Formula & Case & Functional & Remark & Initial-state ΔBE(O 1s) vs. the O mean in the defect-free film [eV] & Initial-state chemical shift of the O 1s XPS binding energy from the same atom's defect-free value [eV] \\
\hline
amorphous In-Ga-Zn oxide (In:Ga:Zn = 5:1:3) & O atom (bonded to 1 In, 1 Ga and 1 Zn; 3.23 Å from the defect) at interstitial H (charge +1; as a hydroxyl; nearest metals Ga at 2.4 Å, Zn at 2.5 Å, Zn at 2.6 Å, Zn at 3.1 Å and Ga at 3.2 Å) & r²SCAN & not checked against measurements; a learned potential made the glass; includes a lasting rearrangement of the glass; without the cell's charged background, about 0.2 eV higher per unit of positive charge; with the core hole its sign may differ & 0.28 & -0.05 \\
a-InGaZnO$_4$ at a low density of 4.75 g/cm³ & O atom (bonded to 1 In, 1 Ga and 2 Zn; 3.59 Å from the defect) at an O vacancy (charge +2; the missing O was bonded to 2 In and 2 Zn; nearest metals Zn at 1.9 Å, Zn at 2.3 Å, In at 2.3 Å, In at 3.0 Å and Zn at 3.3 Å) & r²SCAN & not checked against measurements; a learned potential made the glass; the structure isn't a minimum in HSE06; includes a lasting rearrangement of the glass; without the cell's charged background, about 0.2 eV higher per unit of positive charge; with the core hole its sign may differ & 0.07 & -0.38 \\